{"compound": "gaseous Cr(CO)5(SMe2)", "system": "name: pentacarbonyl(dimethyl sulfide)chromium", "method": "ωB97M-V//ωB97X-D3(BJ)", "energy change on structural relaxation of the cation after vertical ionization [eV]": -0.37}
{"compound": "gaseous Co(EtCp)(OH)", "system": "name: (ethylcyclopentadienyl)(hydroxo)cobalt", "method": "ωB97M-V//ωB97X-D3(BJ)", "remark": "a ground state's spin is unsure; spin-contaminated", "energy change on structural relaxation of the cation after vertical ionization [eV]": -0.38}
{"compound": "gaseous Nb(O)Et3", "system": "name: triethyloxoniobium", "method": "ωB97M-V//ωB97X-D3(BJ)", "cation relaxation energy (E_rearranged − E_neutral geometry) [eV]": -1.43, "energy of the optimised anion relative to the vertically formed anion [eV]": -0.56}
{"compound": "gaseous Pt(C2Me2)(CO)2", "system": "name: (2-butyne)dicarbonylplatinum", "method": "ωB97M-V//ωB97X-D3(BJ)", "energy change on structural relaxation of the cation after vertical ionization [eV]": -0.29}
{"compound": "gaseous Ti(NHtBu)(OMe)3", "system": "name: (tert-butylamido)trimethoxotitanium", "method": "ωB97M-V//ωB97X-D3(BJ)", "energy change on structural relaxation of the cation after vertical ionization [eV]": -0.88}